DFT results

At the r²SCAN level, PbICl3 (space group C2/m) shows a high-frequency dielectric constant of 4.35. According to r²SCAN, CaPtZr (space group F-43m) (remark: the magnetic order is undecided) has a net spin moment of 0.0 μB/atom. According to PBEsol, In2Ni3Se2 shandite has a resistivity of a square wire of width 8 nm at 300 K of 53.8 micro-ohm cm. According to r2SCAN with independent particles and HSE06's gap, at long wavelengths, C6F6Na4O12Sn4 (space group P-1) has an independent-particle birefringence Δn in the long-wavelength limit of 0.314 and a long-wavelength refractive index (IPA) of 1.78. According to HSE06, HSTl (space group P2_1/m) has a V/N of 24 Å³/atom. According to r²SCAN, Br6LaNaSr (space group P-31c) has a V/N of 36 Å³/atom. At the r²SCAN level, monoclinic aluminium niobate shows an E_f of -3.1 eV per atom. At the r²SCAN level, P4PdPt (space group P2_1/c) shows a crystallographic density D_x of 7.50 g/cm^3, an E_hull (compound itself excluded from the hull) of 31 meV/atom and an atomization energy per atom of 4.50 eV per atom.